Calculated properties

Within r2SCAN+rVV10, the (10-11) surface of Ba<sub>3</sub>Bi<sub>2</sub>O<sub>8</sub> in R-3m is found to have a specific surface energy of 0.70 J/m^2.
Within HSE06+D3, Cu2Al2Te3Se in C2 is found to have an average volume per atom of 24.9 Å^3/atom.
Within r2SCAN+DMFT at 600 K with a fixed double counting, paramagnetic, ZrIrAl5 in P4/mmm is found to have a DMFT gap in the paramagnetic phase of 0.0 eV and a DMFT mass enhancement of 1.01.
YS<sub>2</sub> in P2<sub>1</sub>/c was studied in r2SCANh, where its formation energy per atom equals -2.02 eV atom⁻¹.
Within r2SCAN, MgCo<sub>2</sub>Si in P4/mmm is found to have a bulk modulus B<sub>0</sub> of 142 GPa.
Ba2Ag2O5 in Pna21 was studied in r2SCAN+U+rVV10, where its total magnetic moment per atom equals 0.00 μB per atom.
Pb<sub>3</sub>GeTe<sub>4</sub> in Pm-3m was studied in r2SCAN+rVV10, where its formation energy per atom equals -0.32 eV atom⁻¹.
La6FeTl2 in C2/m was studied in r2SCAN, where its volumetric mass density equals 7.56 g/cm³, its E<sub>compound</sub> − E<sub>competing</sub> phases equals 40 meV atom⁻¹, its E<sub>coh</sub> per atom equals 3.85 eV atom⁻¹ and its electronic DOS g(E<sub>F</sub>) equals 0.71 per eV per atom.
Within r2SCAN, Hf<sub>6</sub>RuGa<sub>2</sub> in P-62m is found to have a total magnetic moment per atom of 0.00 μB per atom.
Within r2SCAN, CrTa<sub>2</sub>S<sub>6</sub> in P-31m is found to have a bulk modulus B<sub>0</sub> of 83 GPa.
CaN<sub>2</sub> in I4/mmm was studied in r2SCAN, where its average volume per atom equals 12.9 Å^3/atom.
Within r2SCAN+U, the (011) surface of NiSO<sub>4</sub> in Cmcm is found to have a specific surface energy of 0.66 J/m^2.
Within AFQMC on cohesion (against r2SCAN), LiBaP in P63/mmc is found to have an AFQMC correction to the cohesive energy of 0.00 eV atom⁻¹.
Within r2SCAN+U, rocksalt MnO in Fm-3m is found to have a total magnetic moment per atom of 0.00 μB per atom.
Within HSE06, TlFe(BO<sub>3</sub>)<sub>2</sub> in R-3 is found to have a calculated direct band gap of 3.48 eV.
Within r2SCAN, Hf<sub>5</sub>MnRu<sub>4</sub> in P4/mmm is found to have a volumetric mass density of 13.58 g/cm³, an E<sub>compound</sub> − E<sub>competing</sub> phases of 26 meV atom⁻¹, an E<sub>coh</sub> per atom of 6.76 eV atom⁻¹ and an electronic DOS g(E<sub>F</sub>) of 0.31 per eV per atom.
The (110) surface of Ni2RhP in I-4 was studied in r2SCAN, where its work function Φ equals 4.88 eV.
Within r2SCAN, Ca<sub>2</sub>P<sub>2</sub>S<sub>6</sub> in P2<sub>1</sub>/c is found to have a volumetric mass density of 2.50 g/cm³, an E<sub>compound</sub> − E<sub>competing</sub> phases of -126 meV atom⁻¹ and an E<sub>coh</sub> per atom of 4.11 eV atom⁻¹.
BaI2·2H2O in C2/c was studied in r2SCAN, where its formation energy per atom equals -1.43 eV atom⁻¹. As measured, it has a formation enthalpy of -1218 kJ/mol for BaI2(H2O)2 (monoclinic, 298 K).
Within r2SCAN, NaGd<sub>4</sub>S<sub>5</sub> in Immm is found to have a total magnetic moment per atom of 0.00 μB per atom.
Within r2SCAN+rVV10, Cu2Ga2TeS3 in C2 is found to have a total magnetic moment per atom of 0.00 μB per atom.
Within r2SCAN, Ca<sub>5</sub>Sb<sub>3</sub>O in I4/mcm is found to have a calculated E<sub>g</sub> of 0.00 eV.
Within r2SCAN, Ba<sub>3</sub>P<sub>6</sub>O<sub>6</sub>N<sub>8</sub> in P-3 is found to have a volumetric mass density of 4.43 g/cm³, an E<sub>compound</sub> − E<sub>competing</sub> phases of -69 meV atom⁻¹ and an E<sub>coh</sub> per atom of 5.35 eV atom⁻¹.
Mn<sub>2</sub>VGe in Fm-3m was studied in r2SCAN, where its highest magnetic moment on any atom equals 3.50 μ_B, its μ<sub>0M</sub> equals 1.03 T and its modulus of the electron spin polarization P(E<sub>F</sub>) equals 48 %.